Calculated properties

| crystal | system | theory | remark | result |
|---|---|---|---|---|
| gas-phase reaction HfCl4 + Si(NH2)3 → HfCl3 + SiCl(NH2)3 | second reactant: a molecular model of a K centre, which is a threefold Si with an unpaired electron; surface modeled: silicon nitride | ωB97M-V//ωB97X-D3(BJ) | not checked against measurements; the saddle lies below the separated products; another of the model's groups binds in the highest saddle, which may lie too low; strong spin-orbit coupling is left out | activation enthalpy at 298 K relative to the separated reactants on the doublet surface -74.9 kJ mol⁻¹ |
| the gas-phase reaction ZnCl(OiPr) → ZnCl(OH) + propene | - | CCSD(T)//PBE0-D3(BJ) | not checked against measurements | single-step enthalpy barrier at 298 K 252.9 kJ mol⁻¹ |